Computed values

formula; case; theory; remark; distance from Hf to its nearest bonded O neighbour [Å]; longest Hf-O bond distance [Å]; length of the Hf-O bond to the adsorbed species [Å]
amorphous HfO2 surface with OH at an areal density of 6.7 nm⁻²; "surface Hf atom (bonded to 6 O, and to O of the adsorbate; 3.2 Å below the adsorbate-free surface's top heavy atom) beside intact adsorbed iPrOH, adsorbed at a surface density of 0.84 × 10¹⁴ per cm²"; r²SCAN+rVV10; one small patch, and a learned potential made the glass; 2.01; 2.25; 2.39